Within DD-RSH-CAM, scheelite-type SrMoO4 (I41/a) (+1.5% biaxial strain in the (100) plane) is found to have a theoretical band gap of 7.1 eV. Na2Pb2S3 (C2/m) was studied in GW (G0W0@r2SCAN), where its theoretical smallest direct gap equals 2.329 eV. Within DFT-PBEsol, Ba3Sc4O9 (R-3) is found to have a formation energy of -3.3 eV per atom. Within DFT-PBEsol, La2S3 (R-3c) is found to have a theoretical smallest direct gap of 2.651 eV. When La2S3 (γ, Th3P4-defect structure, I-43d) is measured, the optical gap is 2.8 eV. Within DFT-PBEsol, Li2HgSiS2Se2 (Fmm2) is found to have a bulk modulus of 40 GPa. RbHgP (P4/nmm) was studied in DFT-r2SCAN, where its formation energy equals -0.2 eV per atom. LaFe2Ga2 (I4/mmm) was studied in DFT-HSE06, where its theoretical band gap equals 0.0 eV. Within DFT-HSE06, Ta3Zr5 (P4/mmm) (lattice fixed to that of Ta3Nb5) is found to have a theoretical band gap of 0.0 eV. VRu2Zn (Fm-3m) (under 10 GPa) was studied in DFT-PBEsol, where its density of states within about 0.2 eV of the Fermi level equals 0.902 states/eV per atom and its mean Fermi velocity equals 3.286 10⁵ m/s. Within vdW-DF-cx, Cu2NiPbO4 (P2/m) (remark: not the ground state) is found to have a density of states within about 0.2 eV of the Fermi level of 0.165 states/eV per atom, a spin polarisation near the Fermi level of 79.28 % and a largest spin moment on one atom of 1.466 μB. Within DFT-HSE06, TaMo2W3 (P4/mmm) is found to have a bulk modulus of 296 GPa. TaAu5 (C2/m) (+3% biaxial strain in the (001) plane, other dimensions held) was studied in DFT-r2SCAN, where its density of states within about 0.2 eV of the Fermi level equals 0.444 states/eV per atom, its energy relative to the unstrained cell equals 31.80 meV/atom and its mean in-plane stress, positive in tension equals 8.684 GPa.